formula; symmetry; case; method; remark; result
zinc-blende indium phosphide; No. 216; P_{In}–Si_{In}, charge +2, spin 1/2, about Cs symmetry, nucleus: P with 3 P at 2.24 to 2.25 Å, part of the defect, 2.8 Å from the atom with the most spin; DD-PBE0 on HSE06 geometries; -; net spin on the atom (in its Voronoi cell) 0.205 electrons
HfO2; Pca21; Al on Hf's site next to Y on Hf's site, charge -1, spin 1/2, about C1 symmetry, nucleus: Y with 7 O at 2.13 to 2.56 Å, part of the defect, 2.56 Å from the atom with the most spin; r²SCAN on HSE06 geometries; "this charge is never the stable one; the electron may be partly the host's own; the isotropic part lacks core polarization"; "isotropic ⁸⁹Y hyperfine coupling a -0.01 MHz; axial ⁸⁹Y hyperfine coupling b (A∥ = a + 2b) -1.12 MHz"
reaction Ru(CH3)Cp(CO)2* + O* → Ru(CH2)Cp(CO)2* + OH* on Ru(0001) precovered with 10.1 O per nm²; -; A = 1.59 nm²; harmonic transition-state theory on RPBE//rev-vdW-DF2; "the barrier may be too high, as the path starts above the reactants' lowest state; may be too fast, as any rise to the separated fragments isn't counted"; "log10 of the forward rate constant in s⁻¹ (200 °C, per site at unit coverages) 10.1; log10 of the forward rate constant in s⁻¹ (300 °C, per site at unit coverages) 11.0; log10 of the forward rate constant in s⁻¹ (400 °C, per site at unit coverages) 11.6"
HCO adsorbed on Ir(211) precovered with hexafluoroacetylacetonate at 1.6 per nm²; -; 1.82 nm² cell, hfac: hexafluoroacetylacetonate; rev-vdW-DF2; -; "shortest bond from adsorbate C to surface Ir 1.95 Å; shortest bond from adsorbate O to surface Ir 2.11 Å; C-H bond length within the adsorbate 1.11 Å; C-O bond length within the adsorbate 1.27 Å"
amorphous InGaZnO_x (In/Ga/Zn molar ratio 2/1/2); -; 28 Zn atoms, quenched structure 6, no defects; r²SCAN with semicore states; "such values missed their lab check; a learned potential made the glass"; "mean size of the quadrupole coupling C_Q of ⁶⁷Zn (over all) 19.7 MHz; mean size of the quadrupole coupling C_Q of ⁶⁷Zn (over the 23 bonded to 4 O) 18.8 MHz; mean size of the quadrupole coupling C_Q of ⁶⁷Zn (over the 5 bonded to 5 O) 23.9 MHz"
zinc-blende gallium arsenide; No. 216; Be_{Ga}–V_{As}, charge +1, spin 1/2, about Cs symmetry, nucleus: Ga with 4 As at 2.45 to 2.47 Å, 4.04 Å from the atom with the most spin; DFT-HSE06; this charge is never the stable one; "net spin on the atom (in its Voronoi cell) 0.019 electrons; net s spin on the atom (in its PAW sphere) 0.004 electrons; net p spin on the atom (in its PAW sphere) 0.010 electrons; net d spin on the atom (in its PAW sphere) 0.002 electrons"
the gas-phase silylation SiH3N(CH3)2 + Si2Cl6 → CH3N(CH3)SiH2SiCl3 + SiHCl3; -; -; ωB97X-D3(BJ); -; "Si-H distance (reacting bond in the first reactant) 1.49 Å; Si-H Mayer bond order (reacting bond in the first reactant) 0.95; Hirshfeld charge on the Si in the first reactant 0.34 e; Si-Si distance (reacting bond in the second reactant) 2.31 Å; Si-Si Mayer bond order (reacting bond in the second reactant) 0.90; Hirshfeld charge on the Si at the reaction site in the second reactant 0.24 e"
ferroelectric o-phase (Pca21) ZrO2 (001) layer between two grounded Mo (110) contacts; -; 8 cation planes thick, bcc Mo strained to fit the film, abrupt single-domain model, polarization counted from cubic fluorite, with 1/2 O removed for each outermost cation at its top interface; RPBE on r²SCAN+rVV10 geometries; not checked against measurements; "difference between the polarities in the two interfaces' mean electron barrier (polarized up minus down) -0.15 eV; energy difference between the polarities (polarized up minus down) 0.12 J/m²"
monoclinic zirconia; No. 14; Cl_{O}–Ge_{Zr}, charge 0, spin 1/2, on the O site with 3 Zr at a mean 2.09 Å, about C1 symmetry, nucleus: O with 3 Zr at 2.11 to 2.19 Å, 2.49 Å from the atom with the most spin; PBEsol on HSE06 geometries; this charge is never the stable one; "isotropic ¹⁷O hyperfine coupling a -25.0 MHz; axial ¹⁷O hyperfine coupling b (A∥ = a + 2b) -5.39 MHz; quadrupole coupling eQVzz/h of ¹⁷O -0.60 MHz; net spin on the atom (in its Voronoi cell) 0.048 electrons"
the aqueous cleavage of the Hf-O bond of HfF3-OSi(OH)3 (a cluster model of a silicate of Hf) by acid hydrolysis with H3O⁺; -; 3 further explicit waters, etchant at 1 mol/L, hydrolysis; PBE0-D3(BJ)/SMD//B3LYP-D4; "this method missed its lab check; B3LYP-D4 and ωB97M-V disagree, so the saddle may be misplaced; the metal has fewer neighbors than in many solids, so may react far more easily than its film; the metal may hold too few waters; ωB97M-V's barriers on metals are below measured ones; forms with a further bridge, which can be much lower, were left out"; "Gibbs energy barrier at 25 °C (largest rise from the reactants or any minimum reached first) 31.0 kJ/mol; log10 of the Eyring rate per bond in s⁻¹ (25 °C, 1 mol/L of etchant) 7.4"
a Ge vacancy near the interface of pseudomorphic Si0.5Ge0.5 on Si(001); -; 2.1 Å into the Si0.5Ge0.5 from interface 1, at a site bonded to 4 Si, Fermi level at the VBM of Si0.5Ge0.5, against Ge; HISS; "one site in one model; a nearby site is lower; a lower state of another sort isn't counted; not checked against measurements"; "formation energy (charge 0) 4.30 eV; formation energy (charge -1) 4.81 eV"
gaseous Hf(OMe)4(py)⁻; -; doublet, anion of: tetramethoxo(pyridine)hafnium; ωB97X-D3(BJ); -; "shortest Hf-O distance (center to ligand) 2.000 Å; longest Hf-O distance (center to ligand) 2.019 Å; Hf-N distance 2.239 Å; smallest N-Hf-O angle 88 degrees; largest N-Hf-O angle 177 degrees; smallest O-Hf-O angle 89 degrees"